Calculations on a sheet of Ca2In2S5 (two layers, parallel, S over In) with HSE06+D3 yield a calculated band gap of 1.83 eV.
Calculations on SSeTa [R-3m] (4/4 superlattice) with DFT (LDA) yield a calculated band gap of 0.00 eV. As measured, SSeTa (phase not stated) has a band gap of 0 eV (a metal, no gap).